First-principles data

C5H9GdN2O8 (C2221); r2SCAN+rVV10; d(log moment)/d(log volume) 0.00; bulk modulus −V(∂P/∂V) 37.0 GPa
NiRh2Pt5 (No. 69); r2SCAN; d(log moment)/d(log volume) 2.42; bulk modulus −V(∂P/∂V) 241 GPa
La2Ni3RhAs4 (No. 115); r2SCAN; d(log moment)/d(log volume) 3.11; bulk modulus −V(∂P/∂V) 126 GPa
CrGe (No. 38); r2SCAN; d(log moment)/d(log volume) 2.20; bulk modulus −V(∂P/∂V) 81.0 GPa
Cu6MnTaS8 (No. 115); r2SCAN; d(log moment)/d(log volume) 0.15; bulk modulus −V(∂P/∂V) 43.2 GPa
HfVFe (No. 74); r2SCAN; d(log moment)/d(log volume) 2.93; bulk modulus −V(∂P/∂V) 135 GPa
Y3Mn2C6 (No. 176); r2SCAN; d(log moment)/d(log volume) 1.85; bulk modulus −V(∂P/∂V) 140 GPa
Hf2Fe2Zn (No. 71); r2SCAN; d(log moment)/d(log volume) 1.72; bulk modulus −V(∂P/∂V) 130 GPa
MnAl (Pnma); r2SCAN; d(log moment)/d(log volume) 0.94; bulk modulus −V(∂P/∂V) 97.4 GPa
CuMnCrS4 (Imma); r2SCAN; d(log moment)/d(log volume) 0.89; bulk modulus −V(∂P/∂V) 93.0 GPa
Ti2FePt2CuAl2 (No. 115); r2SCAN; d(log moment)/d(log volume) 1.55; bulk modulus −V(∂P/∂V) 178 GPa
SrVSiO5 (No. 15); r2SCAN+U; d(log moment)/d(log volume) 0.40; bulk modulus −V(∂P/∂V) 142 GPa
Rh4Cu3 (I4/mmm); r2SCAN; d(log moment)/d(log volume) 10.3; bulk modulus −V(∂P/∂V) 213 GPa
BiNiO3 (R-3); r2SCAN+U; d(log moment)/d(log volume) 0.40; bulk modulus −V(∂P/∂V) 137 GPa
MgFe4Al8 (I4/mmm); r2SCAN; d(log moment)/d(log volume) 1.82; bulk modulus −V(∂P/∂V) 104 GPa
TiVWCo9 (No. 160); r2SCAN; d(log moment)/d(log volume) 2.18; bulk modulus −V(∂P/∂V) 232 GPa